MS2 run on Ta4GaIn3O16 in C2, monoclinic finished: hole mass (harmonic mean over directions) = 2.125 m_e
MVS run on NiCo2IrSi4 in Pmmm, orthorhombic finished: density of states within about 0.2 eV of the Fermi level = 0.484 states/eV per atom
r2SCAN0 run on Zn3STe2 in Imm2, orthorhombic finished: calculated band gap = 3.1 eV
rVV10 run on Mn5Si2Al in I4/mmm, tetragonal finished: lowest optical phonon at the zone centre (negative if imaginary) = 175.7 cm⁻¹
HSE06 run on Bi3SbTe6 in R-3m, rhombohedral, R-3m order with 17% unlike pairs (remark: doubtful: it includes the strain energy of another functional's geometry) finished: energy relative to the R3m order = -0.177 meV/atom
r2SCAN-L run on Cu2Pt3Mo in P4/mmm, tetragonal, -1% biaxial strain in the (001) plane finished: volume = 14 Å³ per atom
r²SCAN run on In2PdF5 in P4/mmm, tetragonal (remark: doubtful: the k-mesh, or the interpolation on it, may be too coarse) finished: reflectance at 589 nm = 3.295 %, refractive index at 589 nm = 1.433, extinction coefficient at 589 nm = 0.087
evGW@r2SCAN run on nitronium nitrate (N2O5) in P63/mmc, at 1 GPa finished: calculated smallest direct gap = 7.393 eV